Compound	Symmetry	System	Theory	Result
SrCd2	Imma	(011) surface, top layer Sr, then Cd	DFT-r2SCAN	outer atoms move out from slab middle (Sr) -0.04 Å
Y2Mg	Cmcm	(001) surface, ending in Y2Mg over Y2Mg	DFT-r2SCAN	outer atoms move out from slab middle (Mg) 0.04 Å